Computed values

CuBS2 [I-42d] was studied in r2SCAN+rVV10, where its crystallographic density Dx equals 4.12 g/cc, its decomposition energy ΔEd (compound minus competing phases) equals -23 meV/atom and its cohesive energy equals 4.61 eV per atom.
Within phonons alone in r2SCAN, at 300 K, rhombohedral Y2AsBr2 [R-3m] (spin-orbit: if heavy) is found to have a resistivity due to electron-phonon scattering at room temperature of 34.98 μΩ-cm and a r2SCAN electron mean free path at room temperature, including any spin-orbit correction of 9.0 nm.
Within r2SCAN, monoclinic Hf2ZrC2 [C2/m] is found to have a crystallographic density Dx of 10.32 g/cc, a decomposition energy ΔEd (compound minus competing phases) of 0 meV/atom and an electronic DOS g(EF) of 0.35 per eV per atom.
Within HSE06, monoclinic La3SnS6 [Cm] (carriers: holes) is found to have a HSE06 minimum direct VB1–VB2 splitting near the VBM of 1.11 eV.
orthorhombic RbAuS [Cmcm] was studied in r2SCAN+rVV10, where its crystallographic density Dx equals 6.05 g/cc, its decomposition energy ΔEd (compound minus competing phases) equals -29 meV/atom and its cohesive energy equals 3.43 eV per atom.
Within HSE06, monoclinic Y2ScN3 [C2/m] is found to have a computed Eg of 1.02 eV.
Within r2SCAN+U, BaV10O17 [C2/c] is found to have an E_form of -2.61 eV per atom.
Within HSEsol, tetragonal MgGa2SnAs4 [I-42m] (remark: without LO-TO splitting) is found to have a highest optical phonon frequency at Γ of 329 cm^-1.